Computed values

According to rev-vdW-DF2, adsorbed SiH3CH3 → adsorbed SiH2CH3 + adsorbed H on Ni/Si-terminated NiSi(111) bearing 0.6 iPr-dad ligands per nm² (1.54 nm² cell, iPr-dad: 1,4-diisopropyl-1,4-diazabutadiene) (remark: the saddle is mainly another motion than the bond's breaking) has a Si–H distance in the transition state, breaking bond of 1.57 Å, an absolute value of the transition-state imaginary frequency, frozen slab of 58 1/cm, a net Bader charge of the adsorbate at the transition state of 0.01 e and a zero-point energy contribution to the forward activation barrier of 0.00 eV.